Simulation summary

α-aluminium oxide, chromium substitutional on aluminum (Cr_Al), charge -1, spin 2, about C1 symmetry, nucleus: Al with 6 O at 1.86 to 1.99 Å, 3.46 Å from the atom with the most spin / HSE06 / e²qQ/h of ²⁷Al: -4.17 MHz / quadrupole asymmetry parameter: 0.44 / atomic spin population (Voronoi partitioning): 0.003 electrons / l = 0 projected spin population in the atom's PAW sphere: 0.001 electrons / Np↑ − Np↓ in the atom's PAW sphere: 0.001 electrons / integrated d spin density inside the atomic PAW sphere: 0.001 electrons
AlN (aluminium nitride), pair made of a zinc substitutional on aluminum and a zirconium substitutional on aluminum (Zn_Al–Zr_Al), charge -1, spin 1/2, about Cs symmetry, nucleus: Al with 4 N at 1.87 to 1.88 Å, 2.95 Å from the atom with the most spin, mean of 2 alike / HSE06 / e²qQ/h of ²⁷Al: 2.60 MHz / quadrupole asymmetry parameter: 0.71 / atomic spin population (Voronoi partitioning): 0.018 electrons / l = 0 projected spin population in the atom's PAW sphere: 0.001 electrons / Np↑ − Np↓ in the atom's PAW sphere: 0.001 electrons / integrated d spin density inside the atomic PAW sphere: 0.005 electrons